First-principles data

| Formula | Symmetry | Theory | Remark | Formation energy [eV per atom] |
|---|---|---|---|---|
| GeS2Se2Sn5Te2 | Cm, no. 8 | MACE-MPA-0 (machine-learned potential) | - | -0.33 |
| Al2GeMgO6 | R3, no. 146 | DFT-r2SCAN | - | -2.80 |
| RbNaH2I4 | I222 | MACE-MPA-0 (machine-learned potential) | - | -0.83 |
| MgSi3Sr | I-4m2, no. 119 | DFT-PBEsol | - | -0.20 |
| AgSn3Sr2 | Cm, no. 8 | BEEF-vdW | - | -0.47 |
| InN6Sc5 | P2/m, no. 10 | DFT-HSE06 | - | -1.68 |
| NaBeP | P-6m2 | DFT-HSE06 | doubtful: it includes the strain energy of another functional's geometry | -0.51 |
| AlHf4Ru | I422, no. 97 | rVV10 | - | -0.30 |
| Sn2Se3S | C2 | DFT-r2SCAN | - | -0.40 |
| CuMgY2 | P4mm, no. 99 | AM05 | - | -0.02 |
| Bi2Ga3In2N3 | R3m, no. 160 | DFT-HSE06 | - | -0.03 |
| PdCuZn2 | Fm-3m | AM05 | - | -0.32 |
| RbPS2 | Cc | MACE-MPA-0 (machine-learned potential) | - | -0.67 |
| BeCdHg2Te4 | P-42m, no. 111 | revTPSS | - | -0.20 |
| GePdSe4 | P2/m, no. 10 | DFT-r2SCAN | doubtful: it includes the strain energy of another functional's geometry | -0.27 |
| CdS2Se2Zn3 | Cm, no. 8 | PET-OMat-S (machine-learned potential) | - | -0.71 |